With r²SCAN, we obtain for a neutral Lu antisite on the Sr site in Sr2LuBiO6 (space group C2/m, #12) (30-atom cell, μi = μi(pure element)) a formation enthalpy of -1.06 eV.
With GGA-PBEsol, we obtain for CaAs2(010) (space group P21/m, #11) (5.7 Å thick film) a surface energy σ of 0.86 J/m².
Calculations on ScNbRuRh (space group F-43m, #216) with GGA-PBEsol yield a volume of 15.7 Å³/atom.
Calculations on a (001) film of Ti5Ru6As (about 13 Å thick (on the ordered crystal's own axes), with Hf for the outermost Ti) with SG4 yield a vacuum work function of 4.29 eV.
Calculations on Pd7Ni (space group Fm-3m, #225) with GGA-PBEsol yield an a of 7.676 Å.
Calculations on a substitutional N impurity at the O site (site 4 of 4) in BaRuO4 (space group P21/c, #14) (substitution level 1/16) with PBE0 yield a computed widest gap in the density of states around EF of 2.544 eV, a computed energy separation between the highest filled and lowest empty states of 2.544 eV, a net spin magnetisation per cell of 7 μB and a largest on-site spin moment of 0.945 μB.
Calculations on Sc2Ni2Si(100) (space group Immm, #71) (3.9 Å thick film) with SOGGA (remark: doubtful: it includes the strain energy of another functional's geometry) yield a surface energy σ of 2.03 J/m².
Calculations on a substitutional Ba impurity at the Sr site in strontium yttrium oxide (space group Cmcm, #63) (substitution level 1/4) with rev-vdW-DF2 (remark: doubtful: it includes the strain energy of another functional's geometry) yield a substitution energy E_sub of 0.58 eV.